DFT results

1. amorphous HfO2 with 6.7 OH per nm², then modified (added HCl: 0.8 per nm²), recoil ejection of Cl from the surface, 1.19 nm² slab at 0 K, Cl launched at 6.928 eV along the outward normal from 1.27 Å below the top atom, 1 bond to substrate Hf, single run: r2SCAN molecular dynamics (remark: a learned potential made the glass) F_restoring on Cl at t = 8.7 fs 1.22 eV/Å, F_restoring on Cl at t = 17.7 fs 1.29 eV/Å, F_restoring on Cl at t = 26.7 fs 1.10 eV/Å, F_restoring on Cl at t = 35.7 fs 0.94 eV/Å, F_restoring on Cl at t = 46.2 fs 0.84 eV/Å, F_restoring on Cl at t = 56.7 fs 0.75 eV/Å